DFT results

- TiCrAgS$_4$ (space group I2$_1$2$_1$2$_1$), at 300 K: DFT-r2SCAN 50% quantile of the κ$_L$-weighted phonon frequency distribution for a 100 nm grain size 50 1/cm, 90% quantile of the κ$_L$-weighted phonon frequency distribution for a 100 nm grain size 173 1/cm
- BaTm2ZnO5 (space group Pnma), at 600 K: DFT-r2SCAN 50% quantile of the κ$_L$-weighted phonon frequency distribution for a 100 nm grain size 58 1/cm, 90% quantile of the κ$_L$-weighted phonon frequency distribution for a 100 nm grain size 221 1/cm
- RbCdCl3 (space group Pnma), at 300 K: r2SCAN+rVV10 50% quantile of the κ$_L$-weighted phonon frequency distribution for a 100 nm grain size 35 1/cm, 90% quantile of the κ$_L$-weighted phonon frequency distribution for a 100 nm grain size 90 1/cm
- AlSiO$_3$ (space group P$\bar{3}$1m), at 600 K: DFT-r2SCAN 50% quantile of the κ$_L$-weighted phonon frequency distribution for a 100 nm grain size 175 1/cm, 90% quantile of the κ$_L$-weighted phonon frequency distribution for a 100 nm grain size 413 1/cm